Simulation summary

compound	space group	theory	width of the photon-energy range with hyperbolic dispersion [eV]	absorptive part ε$_{2}$ of the interband dielectric function averaged from 800 to 2500 nm
Ga$_{7}$Cu$_{2}$Ca$_{3}$	No. 166	r2SCAN	0.00	44